Computed values

compound & case & functional & remark & result \\
\hline
amorphous Ga2O3 & Ga atom (neighbours O at 1.81, 1.87, 1.88 and 1.93 Å; nearest metal Ga at 2.99 Å; 4.33 Å from the defect) at an O vacancy holding one H (charge 0; as H on metal; the missing O was bonded to 3 Ga; nearest metals Ga at 1.5 Å, Ga at 1.7 Å, Ga at 2.7 Å, Ga at 2.8 Å and Ga at 3.4 Å) & HSE06 on r²SCAN geometries & a learned potential made the glass; this form is never the stable one in HSE06 & net s spin on the atom (in its PAW sphere) 0.004 electrons; net p spin on the atom (in its PAW sphere) 0.004 electrons; net d spin on the atom (in its PAW sphere) 0.001 electrons \\
amorphous multicomponent oxide with In, Ga and Zn cations in a mole ratio of 2:3:1 & In atom (neighbours O at 2.07, 2.12 and 2.16 Å; H at 1.97 Å; nearest metal Ga at 2.99 Å; 1.79 Å from the defect) at an O vacancy with one H 2.3 Å away (charge 0; as H on metal; the missing O was bonded to 2 In and 1 Ga; the metals nearest to the vacant site are Ga at 1.7 Å, In at 1.8 Å, In at 2.5 Å, Ga at 2.9 Å and Zn at 3.1 Å) & HSE06 on r²SCAN geometries & a learned potential made the glass; this form is never the stable one in HSE06 & net s spin on the atom (in its PAW sphere) 0.048 electrons; net p spin on the atom (in its PAW sphere) 0.039 electrons; net d spin on the atom (in its PAW sphere) 0.013 electrons \\
amorphous multicomponent oxide with In, Ga and Zn cations in a mole ratio of 1:4:1 & O atom (neighbours Ga at 1.91 Å (which has 5 O), Ga at 1.98 Å (4 O), Ga at 1.99 Å (6 O), Zn at 2.31 Å (5 O); 2.92 Å from the defect) at an O vacancy holding one H (charge 0; as H on metal; the missing O was bonded to 2 Ga; nearest metals Ga at 1.7 Å, Ga at 2.1 Å, Ga at 2.7 Å, Zn at 2.8 Å and Zn at 3.1 Å) & LAK on r²SCAN geometries & a learned potential made the glass; it may ionize in a larger cell; this form is never the stable one in HSE06 & net s spin on the atom (in its PAW sphere) 0.006 electrons; net p spin on the atom (in its PAW sphere) 0.053 electrons \\
non-crystalline Ga-Zn oxide of metal composition Ga:Zn = 1:2 & Ga atom (neighbours O at 1.89, 1.91, 1.95, 1.98 and 1.99 Å; nearest metal Zn at 2.76 Å; 4.26 Å from the defect) at an O vacancy holding one H (charge 0; as H on metal; the missing O was bonded to 1 Ga and 3 Zn; nearest metals Ga at 2.0 Å, Zn at 2.0 Å, Zn at 2.3 Å, Zn at 2.4 Å and Ga at 3.6 Å) & r2SCAN & a learned potential made the glass; this form is never the stable one in HSE06 & net s spin on the atom (in its PAW sphere) 0.002 electrons; net p spin on the atom (in its PAW sphere) 0.001 electrons; net d spin on the atom (in its PAW sphere) 0.001 electrons \\
amorphous multicomponent oxide with In, Ga and Zn cations in a mole ratio of 1:3:6 & Zn atom (neighbours O at 1.94, 1.96, 2.03 and 2.08 Å; nearest metal Zn at 2.90 Å; 4.67 Å from the defect) at an O vacancy holding one H (charge 0; as H on metal; the missing O was bonded to 3 In and 1 Zn; nearest metals Zn at 2.3 Å, In at 2.3 Å, In at 2.3 Å, In at 2.6 Å and In at 3.0 Å) & r2SCAN & a learned potential made the glass; it may ionize in a larger cell; this form is never the stable one in HSE06 & net s spin on the atom (in its PAW sphere) 0.010 electrons; net p spin on the atom (in its PAW sphere) 0.004 electrons; net d spin on the atom (in its PAW sphere) 0.001 electrons \\
low-density a-InGaZnO4 model with ρ = 4.75 g·cm⁻³ & O atom (neighbours Ga at 1.85 Å (which has 4 O), In at 2.20 Å (4 O), In at 2.22 Å (5 O), In at 2.32 Å (4 O); 2.76 Å from the defect) at an O vacancy with one H 3.1 Å away (charge 0; as H on metal; the missing O was bonded to 1 In, 1 Ga and 1 Zn; the metals nearest to the vacant site are In at 1.7 Å, Zn at 2.2 Å, Zn at 3.2 Å, In at 3.4 Å and Ga at 3.4 Å) & LAK on r²SCAN geometries & a learned potential made the glass; this form is never the stable one in HSE06 & net s spin on the atom (in its PAW sphere) 0.006 electrons; net p spin on the atom (in its PAW sphere) 0.045 electrons \\
non-crystalline In-Ga oxide of metal composition In:Ga = 1:5 & In atom (neighbours O at 2.05, 2.06, 2.08, 2.12 and 2.57 Å; nearest metal In at 3.04 Å; 2.8 Å from the defect) at an O vacancy with one H 2.8 Å away (charge 0; as H on metal; the missing O was bonded to 1 In and 2 Ga; the metals nearest to the vacant site are Ga at 2.1 Å, In at 2.2 Å, Ga at 2.6 Å, In at 2.8 Å and Ga at 3.2 Å) & r2SCAN & a learned potential made the glass; this form is never the stable one in HSE06 & net s spin on the atom (in its PAW sphere) 0.021 electrons; net p spin on the atom (in its PAW sphere) 0.013 electrons; net d spin on the atom (in its PAW sphere) 0.009 electrons \\
amorphous multicomponent oxide with In, Ga and Zn cations in a mole ratio of 4:2:3 & H atom (neighbours Zn at 1.68 Å (which has 3 O), Zn at 1.70 Å (3 O); nearest O at 2.69 and 2.73 Å) at an O vacancy holding one H (charge 0; as H on metal; the missing O was bonded to 1 In, 1 Ga and 2 Zn; nearest metals Zn at 1.8 Å, Ga at 1.9 Å, Zn at 2.1 Å, In at 2.6 Å and Zn at 3.3 Å) & r2SCAN & a learned potential made the glass; it may ionize in a larger cell; this form is never the stable one in HSE06 & net s spin on the atom (in its PAW sphere) 0.025 electrons \\
non-crystalline In-Zn oxide of metal composition In:Zn = 2:1 & In atom (neighbours O at 2.09, 2.14, 2.15, 2.25 and 2.33 Å; nearest metal Zn at 3.09 Å; 2.21 Å from the defect) at an O vacancy with one H 3.1 Å away (charge 0; as H on metal; the missing O was bonded to 3 In and 1 Zn; the metals nearest to the vacant site are In at 1.8 Å, In at 2.2 Å, In at 2.2 Å, In at 3.4 Å and In at 3.5 Å) & r2SCAN & a learned potential made the glass; the structure isn't a minimum in HSE06; this form is never the stable one in HSE06 & net s spin on the atom (in its PAW sphere) 0.006 electrons; net p spin on the atom (in its PAW sphere) 0.005 electrons; net d spin on the atom (in its PAW sphere) 0.005 electrons \\
non-crystalline Ga-Zn oxide of metal composition Ga:Zn = 1:1 & Ga atom (neighbours O at 1.83, 1.85, 1.85 and 1.92 Å; nearest metal Zn at 2.71 Å; 7.12 Å from the defect) at an O vacancy holding one H (charge 0; as H on metal; the missing O was bonded to 2 Ga and 1 Zn; nearest metals Ga at 1.9 Å, Ga at 2.0 Å, Zn at 3.4 Å, Ga at 3.7 Å and Ga at 3.7 Å) & LAK on r²SCAN geometries & a learned potential made the glass; this form is never the stable one in HSE06 & net s spin on the atom (in its PAW sphere) 0.001 electrons; net p spin on the atom (in its PAW sphere) 0.002 electrons; net d spin on the atom (in its PAW sphere) 0.001 electrons \\
amorphous multicomponent oxide with In, Ga and Zn cations in a mole ratio of 3:1:1 & O atom (neighbours Ga at 1.86 Å (which has 4 O), Ga at 1.91 Å (3 O), In at 2.07 Å (5 O); 2.64 Å from the defect) at an O vacancy with one H 2.4 Å away (charge 0; as H on metal; the missing O was bonded to 3 In and 1 Ga; the metals nearest to the vacant site are Ga at 1.6 Å, In at 2.3 Å, In at 2.5 Å, In at 3.6 Å and Ga at 3.8 Å) & r2SCAN & a learned potential made the glass; it may ionize in a larger cell; this form is never the stable one in HSE06 & net s spin on the atom (in its PAW sphere) 0.014 electrons; net p spin on the atom (in its PAW sphere) 0.048 electrons \\
amorphous multicomponent oxide with In, Ga and Zn cations in a mole ratio of 1:2:1 & H atom (neighbours Ga at 1.58 Å (which has 3 O); nearest O at 2.45 and 2.64 Å) at an O vacancy with one H 2.0 Å away (charge 0; as H on metal; the missing O was bonded to 2 Ga and 1 Zn; the metals nearest to the vacant site are Ga at 1.6 Å, Zn at 2.1 Å, Ga at 2.3 Å, Ga at 3.1 Å and Zn at 3.1 Å) & LAK on r²SCAN geometries & a learned potential made the glass; this form is never the stable one in HSE06 & net s spin on the atom (in its PAW sphere) 0.009 electrons \\
non-crystalline Ga-Zn oxide of metal composition Ga:Zn = 5:1 & Ga atom (neighbours O at 1.79, 1.82, 1.89 and 1.90 Å; nearest metal Ga at 2.89 Å; 4.61 Å from the defect) at an O vacancy with two H 2.3 and 2.4 Å away (charge +1; as H2; the missing O was bonded to 3 Ga; the metals nearest to the vacant site are Ga at 1.7 Å, Ga at 2.6 Å, Ga at 2.8 Å, Ga at 2.9 Å and Ga at 3.4 Å) & r2SCAN & a learned potential made the glass; this form is never the stable one in HSE06 & net s spin on the atom (in its PAW sphere) 0.001 electrons; net p spin on the atom (in its PAW sphere) 0.001 electrons; net d spin on the atom (in its PAW sphere) 0.000 electrons \\
amorphous multicomponent oxide with In, Ga and Zn cations in a mole ratio of 1:1:4 & In atom (neighbours O at 2.13, 2.22, 2.22 and 2.25 Å; H at 1.95 Å; nearest metal Zn at 3.15 Å; 1.95 Å from the defect) at an O vacancy with one H 3.6 Å away (charge 0; as H on metal; the missing O was bonded to 2 In and 2 Zn; the metals nearest to the vacant site are In at 1.9 Å, In at 2.2 Å, Zn at 2.3 Å, Zn at 2.5 Å and In at 3.5 Å) & LAK on r²SCAN geometries & a learned potential made the glass; it may ionize in a larger cell; this form is never the stable one in HSE06 & net s spin on the atom (in its PAW sphere) 0.033 electrons; net p spin on the atom (in its PAW sphere) 0.048 electrons; net d spin on the atom (in its PAW sphere) 0.008 electrons \\
non-crystalline Ga-Zn oxide of metal composition Ga:Zn = 1:5 & Ga atom (neighbours O at 1.83, 1.89 and 1.89 Å; nearest metal Zn at 2.73 Å; 1.82 Å from the defect) with the most spin in its sphere at an O vacancy holding one H (charge 0; as H on metal; the missing O was bonded to 2 Ga and 1 Zn; nearest metals Ga at 1.8 Å, Ga at 1.8 Å, Zn at 1.9 Å, Zn at 3.3 Å and Zn at 3.4 Å) & HSE06 on r²SCAN geometries & a learned potential made the glass; it may ionize in a larger cell; this form is never the stable one in HSE06 & net s spin on the atom (in its PAW sphere) 0.158 electrons; net p spin on the atom (in its PAW sphere) 0.133 electrons; net d spin on the atom (in its PAW sphere) 0.003 electrons \\
non-crystalline Ga-Zn oxide of metal composition Ga:Zn = 2:1 & Ga atom (neighbours O at 1.84, 1.91, 1.91, 1.96 and 2.06 Å; nearest metal Zn at 2.82 Å; 4.31 Å from the defect) at an O vacancy holding one H (charge 0; as H on metal; the missing O was bonded to 2 Ga and 1 Zn; nearest metals Ga at 1.7 Å, Ga at 1.9 Å, Zn at 2.0 Å, Zn at 3.1 Å and Ga at 3.3 Å) & HSE06 on r²SCAN geometries & a learned potential made the glass; it may ionize in a larger cell; this form is never the stable one in HSE06 & net s spin on the atom (in its PAW sphere) 0.005 electrons; net p spin on the atom (in its PAW sphere) 0.004 electrons; net d spin on the atom (in its PAW sphere) 0.001 electrons \\